First-principles data

formula; symmetry; case; functional; remark; result
4H-ZnS; P63mc; -4.5% biaxial strain in the (0001) plane, other dimensions held; Stillinger-Weber (force field); -; "total energy per atom referenced to zero strain 80.82 meV/atom; ⟨σ∥⟩ (tension positive) -20.30 GPa"
In5GaP6; P-4m2; +2% axial strain along [001] at fixed cross-section; DFT (PBEsol); -; "total energy per atom referenced to zero strain 2.636 meV/atom; uniaxial stress (+ tensile, − compressive) 1.941 GPa"
Hf2ZrTiO8; P-42m; uniaxial strain ε = -1.6% along [100]; MACE-MPA-0+D3(BJ) (machine-learned potential); -; "total energy per atom referenced to zero strain 3.040 meV/atom; uniaxial stress (+ tensile, − compressive) -5.718 GPa"
hcp titanium; -; uniaxial strain ε = +1.5% along [11-20]; MEAM (force field); -; "total energy per atom referenced to zero strain 1.431 meV/atom; uniaxial stress (+ tensile, − compressive) 1.710 GPa"
EuFe2PAs; I4mm; -1.6% uniaxial strain along [100]; SevenNet-0 (machine-learned potential); -; "total energy per atom referenced to zero strain 1.286 meV/atom; uniaxial stress (+ tensile, − compressive) -1.556 GPa"
ordered Sn0.5Ge0.5Te; R-3m; [1-100]–[0001] shear strain: +2.25%; PET-OMAD-S (machine-learned potential); -; "total energy per atom referenced to zero strain 2.225 meV/atom; shear stress 1.117 GPa"
InGaAl4N6; Cm; +0.8% biaxial strain parallel to (100); PET-OMAD-S+D3(BJ) (machine-learned potential); -; "total energy per atom referenced to zero strain 1.475 meV/atom; ⟨σ∥⟩ (tension positive) 2.604 GPa"
ZrWC2; Pmm2; uniaxial strain ε = -2% along [001]; MACE-MPA-0 (machine-learned potential); -; "total energy per atom referenced to zero strain 5.645 meV/atom; uniaxial stress (+ tensile, − compressive) -7.852 GPa"
Te2V2O9; Fdd2; +2% biaxial strain in (001), no Poisson relaxation; PET-MAD-S 1.6 (machine-learned potential); -; "total energy per atom referenced to zero strain 2.685 meV/atom; ⟨σ∥⟩ (tension positive) 1.508 GPa"
Ga3AlP3Sb; P3m1; -1.5% biaxial strain parallel to (10-10); DFT (PBEsol); -; "total energy per atom referenced to zero strain 4.601 meV/atom; ⟨σ∥⟩ (tension positive) -2.302 GPa"
Fe3RhN; Pm-3m; +0.8% biaxial strain parallel to (111); DFT (PBE); doubtful; "total energy per atom referenced to zero strain 1.172 meV/atom; ⟨σ∥⟩ (tension positive) 1.935 GPa"
AlAg; C2/m; +1% biaxial strain in (100), no Poisson relaxation; PET-MAD-S 1.6 (machine-learned potential); -; "total energy per atom referenced to zero strain 2.028 meV/atom; ⟨σ∥⟩ (tension positive) 1.934 GPa"